DFT results

## BaSn2Ge2 (I4/mmm)
DFT (r2SCAN) results
colour CIELAB (L*): 83
colour CIELAB (a*): 1
colour CIELAB (b*): 1
colour CIELAB (C*): 1